DFT results

TaNbSTe3 [P3m1] by LAK (remark: doubtful: it includes the strain energy of another functional's geometry) → formation energy -0.55 eV per atom